Relaxed structures from a DFT study of Te on Sb's site at the Sb core of the 30° Shockley partial in AlSb (F-43m)

They can include metastable forms and reference structures, such as a clean host or a free molecule. Learned potentials proposed many of the starting structures, and made any amorphous part.

The defect in the dipole's cell (Al288Sb287Te, charge -1), relaxed in r2SCAN:
576
Lattice="23.3494 -21.4254 1.0394 22.1577 21.4254 -0.9375 0 0 17.4789" pbc="T T T"
Sb 13.632 10.264 -0.391
Al 16.171 11.138 -0.259
Al 31.303 11.172 -0.344
Sb 18.74 6.678 -0.207
Sb 26.322 6.668 -0.179
Al 21.268 7.558 -0.174
Al 28.836 7.562 -0.242
Sb 21.24 10.233 -0.19
Sb 28.803 10.237 -0.249
Al 23.765 11.12 -0.187
Sb 16.191 13.817 -0.231
Al 18.73 14.697 -0.155
Al 26.287 14.689 -0.189
Sb 23.882 3.1 -0.09
Al 18.803 4.002 -0.135
Al 26.394 3.995 -0.118
Sb 23.767 13.796 -0.15
Sb 18.792 17.372 -0.062
Sb 26.319 17.362 -0.104
Al 16.464 0.445 0.021
Al 24.007 0.427 0.041
Al 21.33 18.277 -0.035
Sb 13.975 -0.462 0.076
Al 14.099 -3.128 0.259
Al 29.274 -3.127 0.256
Sb 31.917 -7.575 0.429
Al 11.65 -6.714 0.445
Sb 11.615 -4.057 0.392
Sb 34.466 -3.917 0.418
Al 34.448 -6.622 0.529
Sb 9.136 -7.594 0.62
Al 6.666 -3.132 0.765
Al 37.026 -3.07 0.912
Sb 6.786 -0.46 1.002
Al 4.339 0.491 1.01
Sb 44.892 -0.469 1.178
Al 42.396 0.443 1.238
Sb 4.661 3.145 1.339
Sb 37.193 -0.409 1.368
Al 7.245 4.006 1.484
Sb 7.265 6.686 1.543
Al 37.584 4.078 1.615
Sb 37.627 6.74 1.651
Al 9.816 7.547 1.722
Sb 35.077 3.257 1.807
Al 32.593 7.632 1.796
Sb 32.572 10.295 1.815
Al 12.355 11.172 1.77
Sb 12.471 3.101 1.87
Sb 14.931 6.691 1.882
Sb 30.104 6.681 1.934
Sb 17.443 10.249 1.94
Al 27.541 11.119 1.946
Al 14.99 4.013 1.974
Al 30.166 4.003 2.002
Sb 22.536 6.665 2.018
Al 17.464 7.571 1.966
Al 25.056 7.554 2.006
Sb 25.024 10.227 1.994
Al 19.975 11.13 1.994
Sb 19.988 13.807 2.031
Sb 27.532 13.79 1.981
Al 22.517 14.698 2.046
Sb 10.286 -0.486 2.108
Sb 32.744 -0.46 2.118
Sb 20.083 3.108 2.071
Sb 27.662 3.103 2.069
Al 22.605 3.991 2.083
Sb 22.572 17.375 2.139
Al 25.099 18.288 2.105
Sb 25.31 -0.469 2.219
Al 20.212 0.436 2.226
Al 27.819 0.429 2.181
Sb 17.695 -0.448 2.251
Al 12.732 0.455 2.251
Sb 20.409 -18.303 2.398
Al 22.933 -17.402 2.369
Sb 23.004 -14.726 2.448
Al 22.997 -6.698 2.449
Sb 22.934 -4.024 2.371
Al 17.855 -3.119 2.38
Al 25.456 -3.141 2.382
Al 17.98 -13.806 2.504
Al 25.537 -13.843 2.464
Sb 25.559 -11.163 2.489
Sb 17.984 -11.136 2.524
Al 20.502 -10.253 2.483
Al 28.094 -10.284 2.545
Sb 20.476 -7.581 2.457
Sb 28.082 -7.603 2.507
Al 15.41 -6.686 2.522
Sb 15.349 -4.014 2.455
Sb 30.569 -4.022 2.482
Al 33.093 -3.083 2.533
Al 12.927 -10.237 2.642
Sb 12.893 -7.562 2.643
Al 30.612 -6.7 2.588
Al 10.348 -3.125 2.557
Al 35.055 0.717 2.616
Sb 33.179 -11.181 2.706
Sb 35.722 -7.557 2.747
Al 7.885 -6.737 2.835
Sb 7.887 -4.078 2.904
Al 38.271 -6.702 2.984
Sb 38.326 -4.023 3.072
Al 40.889 -3.147 3.171
Sb 3.125 -0.453 3.207
Al 8.079 0.443 3.239
Al 0.621 0.449 3.293
Sb 41.149 -0.478 3.403
Al 38.653 0.396 3.505
Sb 8.484 3.084 3.687
Sb 38.809 3.097 3.748
Al 36.369 7.628 3.845
Sb 11.083 6.611 3.942
Al 11.074 3.902 3.981
Al 33.875 4.182 4.001
Sb 33.835 6.822 3.986
Al 13.617 7.548 4.042
Sb 13.62 10.245 3.981
Al 31.317 11.145 4.027
Al 28.841 7.566 4.124
Sb 28.806 10.238 4.119
Al 16.159 11.133 4.114
Sb 16.179 13.818 4.143
Sb 16.273 3.109 4.191
Sb 31.434 3.104 4.173
Al 18.803 3.995 4.242
Al 26.394 3.991 4.247
Sb 18.736 6.671 4.165
Sb 26.328 6.666 4.187
Al 21.265 7.555 4.197
Sb 21.239 10.231 4.18
Al 23.764 11.12 4.183
Sb 23.77 13.797 4.22
Al 18.72 14.696 4.219
Al 26.291 14.692 4.182
Al 31.526 0.407 4.327
Sb 23.883 3.099 4.275
Sb 18.776 17.373 4.319
Sb 26.333 17.369 4.267
Al 21.315 18.278 4.336
Sb 21.527 -0.461 4.399
Sb 29.028 -0.469 4.409
Al 16.404 0.44 4.429
Al 24.035 0.426 4.389
Sb 24.184 -18.298 4.547
Al 21.656 -3.133 4.541
Sb 13.878 -0.462 4.529
Al 19.154 -17.405 4.599
Al 26.726 -17.397 4.565
Al 21.744 -13.832 4.64
Sb 24.269 -7.595 4.642
Al 19.207 -6.692 4.638
Sb 19.143 -4.02 4.56
Sb 26.739 -4.039 4.589
Al 14.082 -3.13 4.643
Al 29.262 -3.133 4.632
Sb 19.224 -14.725 4.671
Sb 26.798 -14.719 4.658
Al 29.339 -13.834 4.749
Sb 21.761 -11.155 4.665
Al 24.288 -10.271 4.67
Al 16.722 -10.249 4.714
Sb 16.693 -7.58 4.69
Al 26.798 -6.715 4.678
Sb 29.37 -11.151 4.753
Sb 14.209 -11.137 4.792
Sb 31.922 -7.564 4.8
Al 11.623 -6.654 4.836
Sb 11.559 -3.956 4.815
Sb 34.484 -3.911 4.783
Al 31.911 -10.259 4.865
Al 34.455 -6.617 4.896
Sb 9.139 -7.615 4.999
Al 6.698 -3.163 5.142
Al 35.112 0.719 5.231
Al 37.065 -3.101 5.26
Sb 6.885 -0.49 5.41
Al 4.395 0.455 5.415
Sb 44.837 -0.464 5.555
Al 42.335 0.445 5.636
Sb 37.424 -0.474 5.714
Sb 4.635 3.126 5.713
Al 7.192 4.012 5.837
Al 37.611 4.083 5.948
Sb 7.253 6.69 5.909
Sb 37.635 6.745 6.006
Sb 35.12 3.236 6.13
Al 9.806 7.542 6.09
Al 12.35 11.169 6.14
Sb 12.404 3.038 6.242
Al 32.588 7.628 6.201
Sb 32.574 10.285 6.203
Al 14.95 3.969 6.341
Al 30.155 4.003 6.339
Sb 14.907 6.655 6.252
Sb 30.097 6.679 6.303
Al 17.445 7.55 6.334
Sb 17.432 10.23 6.306
Al 27.538 11.105 6.317
Sb 20.095 3.107 6.439
Sb 27.653 3.1 6.438
Sb 22.539 6.664 6.386
Al 25.059 7.549 6.372
Sb 25.02 10.221 6.362
Al 19.967 11.116 6.361
Sb 19.983 13.793 6.397
Sb 27.522 13.774 6.354
Al 22.511 14.689 6.412
Sb 32.962 -0.396 6.473
Al 22.614 3.99 6.452
Sb 22.562 17.365 6.5
Al 25.086 18.276 6.47
Sb 17.766 -0.462 6.575
Sb 25.279 -0.476 6.6
Al 20.265 0.436 6.568
Al 27.776 0.426 6.577
Al 22.921 -17.399 6.741
Sb 22.93 -4.029 6.74
Al 17.878 -3.133 6.738
Sb 20.393 -18.301 6.773
Sb 22.998 -14.722 6.821
Al 25.529 -13.829 6.842
Sb 20.475 -7.583 6.826
Al 22.996 -6.703 6.82
Sb 15.377 -4.04 6.804
Sb 30.593 -3.997 6.849
Al 25.451 -3.147 6.753
Al 12.656 0.408 6.78
Al 17.987 -13.805 6.867
Sb 25.558 -11.152 6.864
Sb 17.985 -11.136 6.891
Al 20.503 -10.255 6.852
Al 28.094 -10.269 6.929
Sb 28.09 -7.587 6.884
Al 15.429 -6.711 6.881
Al 33.124 -3.046 6.892
Al 12.94 -10.283 6.985
Sb 12.923 -7.622 6.959
Al 30.623 -6.681 6.959
Sb 33.175 -11.186 7.075
Sb 35.715 -7.558 7.119
Al 10.379 -3.269 7.149
Al 7.877 -6.772 7.211
Sb 7.872 -4.117 7.303
Al 38.261 -6.7 7.363
Sb 38.303 -4.018 7.468
Al 40.862 -3.136 7.549
Sb 3.091 -0.465 7.559
Al 0.605 0.452 7.637
Al 8.005 0.468 7.658
Sb 10.379 -0.673 7.842
Sb 41.049 -0.458 7.811
Al 38.547 0.477 7.958
Sb 8.468 3.099 8.033
Sb 38.789 3.152 8.132
Al 36.372 7.606 8.212
Al 33.872 4.054 8.346
Sb 11.075 6.612 8.311
Sb 33.86 6.725 8.348
Sb 13.616 10.24 8.348
Al 11.067 3.909 8.358
Al 13.612 7.544 8.411
Al 31.304 11.132 8.4
Sb 31.396 3.128 8.533
Sb 18.738 6.675 8.532
Al 28.834 7.548 8.497
Sb 21.235 10.229 8.549
Sb 28.799 10.219 8.491
Al 16.157 11.122 8.481
Sb 16.181 13.805 8.507
Al 31.606 0.465 8.616
Sb 16.285 3.103 8.551
Sb 23.885 3.096 8.647
Al 18.809 4.001 8.603
Al 26.396 3.989 8.62
Sb 26.321 6.661 8.559
Al 21.267 7.554 8.564
Al 23.76 11.114 8.552
Sb 23.758 13.789 8.59
Al 18.719 14.689 8.582
Al 26.278 14.677 8.553
Sb 26.302 17.35 8.636
Sb 29.099 -0.46 8.746
Sb 18.777 17.366 8.674
Al 21.311 18.273 8.697
Sb 14.117 -0.501 8.843
Sb 21.516 -0.464 8.779
Al 16.575 0.443 8.769
Al 24.02 0.423 8.771
Sb 24.174 -18.297 8.917
Al 26.713 -17.399 8.939
Sb 19.145 -4.026 8.932
Al 21.657 -3.135 8.912
Al 19.152 -17.396 8.978
Sb 19.219 -14.717 9.045
Sb 26.793 -14.724 9.028
Al 21.742 -13.828 9.014
Sb 21.761 -11.151 9.038
Al 24.288 -10.268 9.048
Sb 24.271 -7.591 9.016
Al 19.206 -6.698 9.009
Sb 26.746 -4.032 8.96
Al 14.146 -3.182 9.01
Al 29.272 -3.127 8.996
Al 29.339 -13.856 9.134
Sb 29.37 -11.169 9.131
Al 16.718 -10.263 9.085
Sb 16.692 -7.593 9.063
Al 26.802 -6.71 9.054
Sb 14.203 -11.153 9.164
Al 31.907 -10.268 9.237
Sb 31.916 -7.571 9.172
Al 11.696 -6.876 9.204
Sb 11.714 -4.25 9.195
Sb 34.465 -3.915 9.159
Al 34.447 -6.62 9.27
Sb 9.146 -7.642 9.369
Al 6.65 -3.164 9.503
Al 37.025 -3.068 9.65
Sb 6.705 -0.483 9.758
Al 4.255 0.466 9.798
Sb 44.853 -0.471 9.904
Al 42.369 0.447 9.971
Sb 37.194 -0.407 10.104
Sb 4.617 3.121 10.087
Al 7.198 3.954 10.234
Sb 7.256 6.643 10.294
Al 37.583 4.081 10.355
Sb 37.623 6.744 10.391
Sb 35.076 3.256 10.547
Al 9.803 7.525 10.469
Al 32.593 7.615 10.539
Al 12.347 11.16 10.51
Sb 12.451 3.057 10.591
Sb 14.919 6.67 10.617
Sb 32.576 10.273 10.563
Al 14.979 3.99 10.704
Al 30.165 3.996 10.743
Sb 30.101 6.672 10.675
Al 25.058 7.55 10.744
Al 17.454 7.558 10.704
Sb 17.433 10.236 10.678
Sb 25.021 10.222 10.732
Al 19.966 11.119 10.732
Al 27.54 11.106 10.685
Sb 27.529 13.775 10.718
Sb 10.46 -0.709 10.802
Sb 20.094 3.108 10.807
Sb 27.66 3.099 10.81
Al 22.612 3.992 10.819
Sb 22.539 6.665 10.756
Sb 19.973 13.795 10.769
Al 22.501 14.683 10.784
Al 25.055 18.259 10.834
Sb 32.742 -0.459 10.859
Al 27.816 0.426 10.922
Sb 22.536 17.358 10.873
Sb 17.786 -0.462 10.986
Sb 25.306 -0.469 10.961
Al 12.851 0.427 10.982
Al 20.276 0.439 10.961
Sb 20.401 -18.3 11.142
Al 22.925 -17.398 11.116
Sb 22.933 -4.024 11.112
Al 17.895 -3.135 11.118
Al 25.455 -3.141 11.122
Sb 22.999 -14.722 11.194
Al 17.978 -13.807 11.244
Al 25.534 -13.844 11.221
Sb 25.556 -11.164 11.24
Al 20.499 -10.254 11.224
Sb 20.474 -7.581 11.199
Al 22.995 -6.698 11.19
Sb 15.401 -4.05 11.197
Sb 30.566 -4.022 11.224
Sb 17.981 -11.137 11.266
Al 28.095 -10.294 11.31
Sb 28.081 -7.61 11.259
Al 15.438 -6.721 11.26
Al 30.609 -6.701 11.332
Al 10.438 -3.332 11.343
Al 33.091 -3.084 11.274
Sb 33.172 -11.199 11.447
Al 12.953 -10.319 11.384
Sb 12.95 -7.67 11.392
Al 35.055 0.716 11.357
Sb 35.717 -7.566 11.486
Al 7.887 -6.773 11.572
Sb 7.904 -4.113 11.623
Al 38.265 -6.708 11.722
Sb 38.32 -4.028 11.811
Al 40.881 -3.149 11.91
Sb 3.003 -0.485 11.939
Al 8.177 0.347 11.863
Al 0.535 0.454 12.032
Sb 41.14 -0.479 12.144
Al 38.647 0.397 12.246
Sb 8.525 2.978 12.403
Sb 38.803 3.099 12.491
Al 36.372 7.616 12.599
Al 11.107 3.867 12.737
Al 33.874 4.179 12.744
Sb 11.082 6.582 12.676
Sb 33.835 6.818 12.733
Sb 13.615 10.235 12.718
Al 13.614 7.537 12.779
Al 31.315 11.139 12.769
Sb 16.285 3.111 12.921
Sb 31.432 3.102 12.915
Sb 18.741 6.674 12.901
Sb 26.327 6.665 12.927
Al 21.268 7.554 12.934
Al 28.84 7.562 12.865
Sb 21.237 10.228 12.918
Sb 28.805 10.233 12.86
Al 16.154 11.127 12.853
Al 23.761 11.113 12.921
Sb 16.173 13.812 12.882
Al 26.28 14.671 12.918
Sb 23.883 3.1 13.016
Al 18.81 3.999 12.973
Al 26.393 3.991 12.988
Sb 23.759 13.787 12.956
Al 18.714 14.691 12.959
Sb 26.291 17.345 12.991
Al 16.499 0.444 13.138
Al 24.041 0.429 13.138
Al 31.523 0.406 13.069
Sb 18.766 17.368 13.059
Al 21.302 18.271 13.078
Sb 14.018 -0.475 13.217
Sb 21.537 -0.459 13.159
Sb 29.024 -0.469 13.152
Sb 24.174 -18.301 13.296
Al 19.147 -17.402 13.343
Al 26.729 -17.42 13.331
Sb 19.153 -4.021 13.314
Sb 26.735 -4.036 13.332
Al 21.663 -3.131 13.287
Sb 19.217 -14.723 13.415
Sb 26.799 -14.742 13.411
Al 21.738 -13.83 13.384
Sb 21.755 -11.152 13.409
Al 24.282 -10.268 13.415
Sb 16.7 -7.585 13.447
Sb 24.264 -7.592 13.386
Al 19.211 -6.693 13.385
Al 26.794 -6.712 13.422
Al 14.122 -3.15 13.362
Al 29.258 -3.132 13.374
Al 29.358 -13.905 13.529
Sb 29.378 -11.204 13.509
Al 16.724 -10.253 13.463
Sb 31.919 -7.576 13.54
Sb 34.482 -3.917 13.523
Sb 14.216 -11.153 13.563
Al 31.906 -10.275 13.608
Al 11.669 -6.769 13.562
Al 34.451 -6.624 13.636
Sb 11.655 -4.116 13.554
Sb 9.146 -7.623 13.743
Al 6.649 -3.222 13.82
Al 37.063 -3.105 14.001
Te 6.787 -0.557 14.014
Al 35.113 0.716 13.973
Al 4.311 0.407 14.09
Sb 44.809 -0.472 14.311
Al 42.315 0.443 14.384
Sb 37.425 -0.478 14.458
Sb 4.675 3.059 14.453
Al 7.286 3.811 14.649
Al 37.609 4.082 14.696
Sb 7.29 6.544 14.675
Sb 37.633 6.743 14.762
Al 9.812 7.513 14.831
Sb 35.12 3.233 14.873
Al 32.587 7.635 14.944
Sb 32.573 10.292 14.948
Al 12.347 11.16 14.877
Sb 10.203 -0.553 15.015
Sb 12.455 3.044 14.983
Sb 14.924 6.672 14.987
Sb 30.097 6.682 15.045
Sb 17.439 10.239 15.045
Al 14.97 3.989 15.073
Al 30.155 4.006 15.081
Sb 22.541 6.668 15.126
Al 17.457 7.56 15.071
Al 25.061 7.554 15.112
Sb 25.025 10.228 15.102
Al 19.972 11.12 15.101
Al 27.543 11.119 15.055
Sb 19.985 13.796 15.136
Sb 27.534 13.79 15.089
Sb 32.962 -0.399 15.212
Sb 20.093 3.111 15.179
Sb 27.652 3.102 15.18
Al 22.612 3.994 15.192
Al 22.513 14.687 15.152
Sb 22.561 17.363 15.239
Al 25.086 18.265 15.215
Sb 17.756 -0.452 15.343
Al 12.643 0.367 15.348
Al 20.257 0.441 15.325
Al 27.774 0.429 15.323
Sb 25.276 -0.471 15.352
Sb 20.389 -18.303 15.515
Al 22.916 -17.4 15.487
Sb 22.928 -4.025 15.489
Al 17.876 -3.124 15.486
Al 25.449 -3.142 15.497
Sb 22.995 -14.723 15.562
Al 17.984 -13.803 15.614
Al 25.527 -13.835 15.584
Sb 25.557 -11.156 15.603
Sb 17.983 -11.133 15.642
Al 20.5 -10.252 15.598
Sb 20.472 -7.579 15.576
Sb 28.09 -7.594 15.619
Al 15.425 -6.695 15.629
Al 22.993 -6.698 15.564
Sb 15.375 -4.024 15.56
Sb 30.593 -4 15.587
Al 33.123 -3.049 15.631
Al 28.096 -10.278 15.663
Sb 12.925 -7.615 15.746
Al 30.623 -6.685 15.697
Al 10.381 -3.102 15.694
Sb 33.172 -11.208 15.811
Al 12.941 -10.275 15.752
Sb 35.713 -7.566 15.858
Al 7.879 -6.71 15.936
Sb 7.889 -4.044 16.006
Al 38.259 -6.703 16.104
Sb 38.304 -4.021 16.209
Al 40.864 -3.139 16.294
Sb 3.105 -0.479 16.296
Al 0.616 0.447 16.37
Sb 41.052 -0.462 16.566
Al 38.549 0.472 16.705
Sb 8.63 3.006 16.907
Sb 38.79 3.146 16.875
Sb 11.118 6.655 17.05
Al 36.368 7.62 16.965
Al 11.142 3.968 17.106
Al 33.872 4.058 17.086
Sb 33.859 6.73 17.09
Al 13.643 7.575 17.148
Al 9.041 0.322 17.238
Sb 16.279 3.115 17.292
Sb 31.397 3.13 17.273
Al 31.609 0.467 17.355
Sb 21.497 -0.458 17.537
Sb 29.102 -0.459 17.485
Sb 24.189 -18.303 17.65
Al 19.151 -17.398 17.719
Al 26.738 -17.421 17.668
Sb 19.132 -4.015 17.685
Sb 26.747 -4.029 17.697
Al 21.647 -3.13 17.659
Sb 19.22 -14.719 17.786
Sb 26.803 -14.739 17.755
Al 29.354 -13.878 17.847
Al 21.74 -13.829 17.754
Sb 21.762 -11.152 17.777
Al 24.288 -10.266 17.783
Al 16.713 -10.248 17.832
Sb 16.682 -7.576 17.816
Sb 24.272 -7.589 17.753
Al 19.198 -6.688 17.756
Al 26.802 -6.707 17.786
Sb 29.376 -11.185 17.853
Sb 14.197 -11.135 17.93
Al 31.909 -10.273 17.969
